Compound, Symmetry, Functional, Result
Ga15CrSi8Te8, "C2, monoclinic", r2SCAN+rVV10, density 4.78 g/cm³; energy above competing phases 107 meV/atom; cohesive energy 3.50 eV/atom
TaMgN2, "I4_1/amd, tetragonal", r²SCAN, elongation of the equilibrium shape 1; flatness of the equilibrium shape 1.1; share of the equilibrium shape on its main form of face 60 %; mean surface energy of the equilibrium shape 1.43 J/m²; formation energy of a 5 nm particle -1.157 eV per atom; sphericity of the equilibrium shape 0.81